{"compound": "MnMoO₆Ti", "space_group": "P4₂nm", "method": "r2SCAN+U", "Bader partial charge averaged over Mn sites [e]": 1.88, "Bader partial charge averaged over Ti sites [e]": 2.42, "Bader partial charge averaged over Mo sites [e]": 2.71, "Bader partial charge averaged over O sites [e]": -1.17}
{"compound": "NiTe₂Zr₆", "space_group": "P-62m", "method": "r²SCAN", "interband ε_2 averaged over 800–2500 nm": 38}
{"compound": "NH4Cu(HSeO3)2Cl", "space_group": "Pnma", "method": "r²SCAN", "computed energy band gap [eV]": 1.78}
{"compound": "Al₄CoIr₂", "space_group": "R-3m", "method": "r²SCAN", "remark": "metallic, and in good metals electrons carry most of the heat", "bulk-to-shear modulus ratio": 2.16, "P-wave velocity V_P [km/s]": 5.52, "transverse speed of sound [km/s]": 2.95, "average speed of sound [km/s]": 3.30, "characteristic Debye temperature Θ [K]": 404, "κ_min [W/mK]": 1.1}